First-principles data

With a collision-limit estimate on ωB97M-V//PBE0-D3(BJ), we obtain for the gas-phase reaction SnCl2(PMe3) → SnCl2 + PMe3 (remark: not checked against measurements) an upper limit of log10 k∞ (k∞ in s⁻¹) at 200 °C of 6.6, an upper limit of log10 k∞ (k∞ in s⁻¹) at 300 °C of 8.6 and an upper limit of log10 k∞ (k∞ in s⁻¹) at 400 °C of 10.0.